Computed values

monoclinic CoCu₂Sn₄ in C2/m, #12 | PET-OMat-S (machine-learned potential) (remark: without LO-TO splitting) | highest zone-center phonon frequency: 243 cm⁻¹